optB88-vdW//rev-vdW-DF2 run on oxygen adatom on Si-terminated IrSi(011) (axes chosen so that b < a < c) (remark: the same calculation in rev-vdW-DF2 missed its lab check) finished: formation energy (against H2O(g) and H2(g)) = 0.07 eV
rev-vdW-DF2 run on CH3C(CH)CH3 adsorbate on the Si termination of hexagonal MoSi2(10-11) (remark: this method missed its lab check) finished: formation energy (against CH4(g) and H2(g)) = 2.62 eV
rev-vdW-DF2 run on H atom adsorbed on the Ru(0001) surface (remark: this method missed its lab check) finished: formation energy (against H2(g)) = -0.62 eV
DD-PBE0 run on interstitial O in amorphous In-Zn-O with an In/Zn atomic ratio of 1/1, local structure when q = 0: peroxide unit, one O bound to Zn/In at 2.02/2.24 Å, the other to In/In at 2.19/2.32 Å, E_C − E_F = 0, energy referred to ½O2 (remark: a learned potential made the glass; not checked against measurements, and a related check on crystals missed; a single hole may be bound too weakly; one site in one model; includes a lasting rearrangement of the glass) finished: formation energy (charge -1) = 0.31 eV
rev-vdW-DF2 run on SiBr2N(CH3)2 adsorbed on the Si-terminated TaSi2(10-12) surface (remark: this method missed its lab check) finished: formation energy (against CH4(g), NH3(g), SiH4(g), HBr(g) and H2(g)) = -1.89 eV
HISS run on an O vacancy near the interface of HfO2/SiO2 on Si(001), 2.2 Å into the amorphous SiO2 from interface 1, the upper (001) face of Si against SiO2, at a site bonded to 2 Si, Fermi level at the VBM of Si, against O2 molecules (remark: one site in one model; not converged with the cell's size; not checked against measurements) finished: formation energy (charge +2) = 7.46 eV, formation energy (charge +1) = 6.77 eV
DFT-HSE06 run on an O vacancy near the interface of amorphous Al2O3 on amorphous SiO2, 2.1 Å into the amorphous Al2O3 from interface 1, at a site bonded to 3 Al, Fermi level at the VBM of amorphous Al2O3, against O2 molecules (remark: one site in one model; an unsure charge correction; a lower structure may be missing; not checked against measurements) finished: formation energy (charge +2) = -1.36 eV
optB88-vdW//rev-vdW-DF2 run on Hf(CH3)2 on the Hf/N-terminated (100) surface of HfN (remark: the same calculation in rev-vdW-DF2 missed its lab check) finished: formation energy (against Hf(s), CH4(g) and H2(g)) = 0.49 eV
r²SCAN+rVV10//rev-vdW-DF2 run on Si-terminated HfSi(210) (lattice constants b < c < a) with adsorbed CHCCHC (remark: the same calculation in rev-vdW-DF2 missed its lab check) finished: formation energy (against CH4(g) and H2(g)) = 5.75 eV
DFT-r2SCAN run on peroxide defect formed by hole self-trapping (charge state +2) in amorphous In-Ga-Zn-O (In:Ga:Zn = 1:3:2), on atoms at most a few Å from an O site at the VB maximum, starting bond distances to Zn/Zn/In = 1.89/1.98/2.04 Å, E_C − E_F = 0, ref. perfect film (remark: a learned potential made the glass; not checked against measurements, and a related check on crystals missed; one site in one model; the holes would rather be in the valence band) finished: formation energy (charge +2) = 3.27 eV
HISS run on Cl dopant at the O site of amorphous In-Ga-O with cation ratio In:Ga = 2:1, E_F = E_C, relative to ½Cl2 and ½O2, O site with In neighbors at 2.08, 2.14, 2.15 and 2.40 Å in the pristine host (remark: a learned potential made the glass; not checked against measurements; one site in one model) finished: formation energy (charge +1) = 2.70 eV
DD-PBE0 run on N dopant at the O site of amorphous In-Zn-O with cation ratio In:Zn = 2:1, mean over sites, Fermi level at the conduction band minimum, against ½N2 and ½O2 (remark: a learned potential made the glass; not checked against measurements, and a related check on crystals missed) finished: formation energy (charge +1) = 5.13 eV, formation energy (charge -1) = 4.09 eV